At the HSE06 level, SiGe [C2/c] shows a volume of 21.4 Å³/atom.